With HSE06, we obtain for a Si–vacancy defect pair (Si_B–V_B) in hexagonal boron nitride (at the measured lattice, charge -1, spin 1/2, about C1 symmetry, nucleus: N with 2 B at 1.40 Å, with the most spin) a principal ¹⁴N hyperfine value (smallest in size) of 71.6 MHz, a principal ¹⁴N hyperfine value (middle in size) of 75.6 MHz, a principal ¹⁴N hyperfine value (largest in size) of 165 MHz and a core-polarization part of the isotropic ¹⁴N hyperfine coupling of -30.3 MHz.